compound; symmetry; method; remark; formation energy [eV/atom]
Co4N; Pm-3m; r²SCAN; doubtful: it includes the strain energy of another functional's geometry; 0.1